compound	space group	functional	result
RbKVCl6	No. 5	r2SCAN+U+rVV10	average spin moment per V atom including induced moments 1 μ_B
FePtPaO6	No. 163	r2SCAN meta-GGA	average spin moment per Fe atom including induced moments 4.93 μ_B
orthorhombic NdNiO3	-	r2SCAN meta-GGA	average spin moment per Ni atom including induced moments 1 μ_B
CoSb2O3Br2	P-1	r2SCAN+U+rVV10	average spin moment per Co atom including induced moments 3 μ_B
Ag2Cr2SiS6	No. 12	r2SCAN meta-GGA	average spin moment per Cr atom including induced moments 2.92 μ_B
Ba2CoF6	No. 12	r2SCAN+U	average spin moment per Co atom including induced moments 3 μ_B
Ag3RuO4	P4122	r2SCAN meta-GGA	average spin moment per Ru atom including induced moments 2.89 μ_B
LiFeI4	P-42c	r2SCAN+U+rVV10	average spin moment per Fe atom including induced moments 5 μ_B